DFT results

| Compound | Case | Functional | Remark | Barrier to permeation (highest point of the easiest path through the glass, relative to the free gas, median over 5 cells) [eV] | Barrier to permeation with zero-point energy (highest point of the easiest path through the glass, relative to the free gas, median over 5 cells) [eV] | Barrier to diffusion (highest point of the easiest path through the glass, relative to the lowest site, median over 5 cells) [eV] | Barrier to diffusion with zero-point energy (highest point of the easiest path through the glass, relative to the lowest site, median over 5 cells) [eV] |
|---|---|---|---|---|---|---|---|
| densified amorphous SiO2 | one Ar atom | r2SCAN+rVV10 | not checked against measurements; the glass is a bond-switching model | 2.20 | 2.23 | 2.17 | 2.19 |